[DFT-r2SCAN] monoclinic HfO2 (space group P21/c), vacancy of Hf next to interstitial H, net spin 0 μB at charge -1 and 1 μB at charge -2, in a metastable form at charge -2 (remark: one charge is never the lowest (negative U); one vibration describes it poorly; from an extrapolated curve; such values missed their lab check): Huang Rhys factor (charge -1, from the geometry of charge -2) = 36, Huang Rhys factor (charge -2, from the geometry of charge -1) = 120
[HISS] anatase TiO₂ (space group I4₁/amd), Ti monovacancy (V_Ti), spin state with total moment 0 μB for defect charge -2 and 1 μB for defect charge -3, metastable form of the defect at charge -2 (remark: one charge is never the lowest (negative U); a lower electronic state was found; one vibration describes it poorly; such values missed their lab check): Huang Rhys factor (charge -2, from the geometry of charge -3) = 33, effective phonon energy (charge -2, along the -2/-3 configuration coordinate) = 94 meV, effective phonon energy (charge -3, along the -2/-3 configuration coordinate) = 42 meV
[HISS] ZB GaAs, N–H defect pair (N_As–Hᵢ), spin state with total moment 1 μB for defect charge 0 and 0 μB for defect charge -1, metastable form of the defect at charge 0 (remark: one vibration describes it poorly; from an extrapolated curve; such values missed their lab check): Huang Rhys factor (charge 0, from the geometry of charge -1) = 64
[HISS] alpha-quartz SiO2 (space group P3221), P on Si's site next to interstitial O, net spin 0 μB at charge +1 and 1 μB at charge 0, in a metastable form at charge 0 (remark: a lower electronic state was found; one vibration describes it poorly; such values missed their lab check): Huang Rhys factor (charge +1, from the geometry of charge 0) = 83, effective phonon energy (charge +1, along the +1/0 configuration coordinate) = 51 meV, effective phonon energy (charge 0, along the +1/0 configuration coordinate) = 42 meV
[DD-r2SCAN] zircon-type HfSiO₄, N on the O site (N_O), net magnetization 1 μB (q = +4), 2 μB (q = +3) (remark: it has rearranged away from the named sites; the same atoms are lower as another defect; one charge is never the lowest (negative U); the spin is unsure; one vibration describes it poorly; from an extrapolated curve; such values missed their lab check): Huang Rhys factor (charge +4, from the geometry of charge +3) = 68
[HISS] rhombohedral perovskite LaAlO₃, N on the O site (N_O), spin state with total moment 0 μB for defect charge +3 and 1 μB for defect charge +2, metastable form of the defect at charge +3 (remark: a lower electronic state was found; one charge is never the lowest (negative U); one vibration describes it poorly; such values missed their lab check): Huang Rhys factor (charge +3, from the geometry of charge +2) = 31, effective phonon energy (charge +3, along the +3/+2 configuration coordinate) = 58 meV, effective phonon energy (charge +2, along the +3/+2 configuration coordinate) = 36 meV
[DFT-r2SCAN] hexagonal BN, Si on the B site (Si_B), net magnetization 0 μB (q = +1), 1 μB (q = 0) (remark: one vibration describes it poorly; from an extrapolated curve; such values missed their lab check): Huang Rhys factor (charge 0, from the geometry of charge +1) = 83
[DD-r2SCAN] cubic CaF₂, Ca monovacancy (V_Ca), net magnetization 1 μB (q = -1), 0 μB (q = -2) (remark: one vibration describes it poorly; such values missed their lab check): Huang Rhys factor (charge -1, from the geometry of charge -2) = 82, effective phonon energy (charge -1, along the -1/-2 configuration coordinate) = 28 meV, Huang Rhys factor (charge -2, from the geometry of charge -1) = 130, effective phonon energy (charge -2, along the -1/-2 configuration coordinate) = 30 meV, emission width at 0 K (electron capture at charge -1) = 0.87 eV, emission width at 0 K (hole capture at charge -2) = 0.58 eV
[DFT-HSE06] zincblende GaP (space group F-43m), native Ga interstitial (Gaᵢ), net magnetization 0 μB (q = +1), 1 μB (q = 0) (remark: one charge is never the lowest (negative U); one vibration describes it poorly; such values missed their lab check): Huang Rhys factor (charge +1, from the geometry of charge 0) = 54, effective phonon energy (charge +1, along the +1/0 configuration coordinate) = 19 meV, effective phonon energy (charge 0, along the +1/0 configuration coordinate) = 11 meV, emission width at 0 K (hole capture at charge 0) = 0.13 eV
[HISS] sapphire (Al₂O₃), W on the Al site (W_Al), net magnetization 0 μB (q = -3), 1 μB (q = -4) (remark: one charge is never the lowest (negative U); an unsure charge correction; one vibration describes it poorly; a lower state was found; such values missed their lab check): Huang Rhys factor (charge -3, from the geometry of charge -4) = 38, effective phonon energy (charge -3, along the -3/-4 configuration coordinate) = 42 meV, effective phonon energy (charge -4, along the -3/-4 configuration coordinate) = 47 meV
[HISS] c-In₂O₃, N on the O site (N_O), net magnetization 0 μB (q = +1), 1 μB (q = 0) (remark: one charge is never the lowest (negative U); a lower electronic state was found; one vibration describes it poorly; from an extrapolated curve; such values missed their lab check): Huang Rhys factor (charge 0, from the geometry of charge +1) = 110
[DD-r2SCAN] baddeleyite (ZrO₂), Ir on the Zr site (Ir_Zr), net magnetization 0 μB (q = -1), 1 μB (q = -2) (remark: a lower electronic state was found; one charge is never the lowest (negative U); one vibration describes it poorly; such values missed their lab check): Huang Rhys factor (charge -1, from the geometry of charge -2) = 110, effective phonon energy (charge -1, along the -1/-2 configuration coordinate) = 26 meV, effective phonon energy (charge -2, along the -1/-2 configuration coordinate) = 17 meV
[DFT-HSE06] beta-Si3N4 (space group P63/m), Ge on Si's site next to Hf on Si's site, net spin 1 μB at charge -1 and 0 μB at charge -2, in a metastable form at charge -1 (remark: it has rearranged away from the named sites; one charge is never the lowest (negative U); one vibration describes it poorly; such values missed their lab check): Huang Rhys factor (charge -1, from the geometry of charge -2) = 59, effective phonon energy (charge -1, along the -1/-2 configuration coordinate) = 22 meV, Huang Rhys factor (charge -2, from the geometry of charge -1) = 67, effective phonon energy (charge -2, along the -1/-2 configuration coordinate) = 18 meV, emission width at 0 K (electron capture at charge -1) = 0.40 eV, emission width at 0 K (hole capture at charge -2) = 0.40 eV
[DD-r2SCAN] A-La₂O₃, Bi on the La site (Bi_La), net magnetization 0 μB (q = +2), 1 μB (q = +1) (remark: one charge is never the lowest (negative U); one vibration describes it poorly; such values missed their lab check): Huang Rhys factor (charge +2, from the geometry of charge +1) = 67, effective phonon energy (charge +2, along the +2/+1 configuration coordinate) = 28 meV, Huang Rhys factor (charge +1, from the geometry of charge +2) = 49, effective phonon energy (charge +1, along the +2/+1 configuration coordinate) = 31 meV, emission width at 0 K (electron capture at charge +2) = 0.43 eV
[DD-r2SCAN] diamond cubic Si (space group Fd-3m), Au on Si's site next to interstitial Si, net spin 0 μB at charge +1 and 1 μB at charge 0 (remark: it has rearranged away from the named sites; one charge is never the lowest (negative U); one vibration describes it poorly; from an extrapolated curve; such values missed their lab check): Huang Rhys factor (charge 0, from the geometry of charge +1) = 18
[DFT-r2SCAN] β-Ga2O3 (space group C2/m), P on O's site, on the O site with 3 Ga neighbours at a mean 1.91 Å, net spin 0 μB at charge +1 and 1 μB at charge 0, in a metastable form at charge +1 (remark: a lower electronic state was found; one charge is never the lowest (negative U); one vibration describes it poorly; such values missed their lab check): Huang Rhys factor (charge +1, from the geometry of charge 0) = 34, effective phonon energy (charge +1, along the +1/0 configuration coordinate) = 54 meV, effective phonon energy (charge 0, along the +1/0 configuration coordinate) = 42 meV
[HISS] wurtzite GaN (space group P6₃mc), F–Sc defect pair (F_N–Sc_Ga), net magnetization 0 μB (q = +2), 1 μB (q = +1) (remark: one charge is never the lowest (negative U); one vibration describes it poorly; such values missed their lab check): Huang Rhys factor (charge +2, from the geometry of charge +1) = 50, effective phonon energy (charge +2, along the +2/+1 configuration coordinate) = 30 meV, effective phonon energy (charge +1, along the +2/+1 configuration coordinate) = 32 meV, emission width at 0 K (hole capture at charge +1) = 0.51 eV
[HISS] zincblende GaSb (space group F-43m), Sb monovacancy (V_Sb), net magnetization 1 μB (q = 0), 0 μB (q = -1) (remark: one charge is never the lowest (negative U); the same atoms are lower as another defect; one vibration describes it poorly; from an extrapolated curve; such values missed their lab check): Huang Rhys factor (charge 0, from the geometry of charge -1) = 81
[DFT-HSE06] C-type Y₂O₃, Ni on the Y site (Ni_Y), Y sublattice position coordinated by 6 O atoms, mean separation 2.28 Å, total spin magnetization 2 μB (charge state -1), 1 μB (charge state -2), metastable state of the -2 defect (remark: one vibration describes it poorly; such values missed their lab check): Huang Rhys factor (charge -1, from the geometry of charge -2) = 80, effective phonon energy (charge -1, along the -1/-2 configuration coordinate) = 21 meV, effective phonon energy (charge -2, along the -1/-2 configuration coordinate) = 19 meV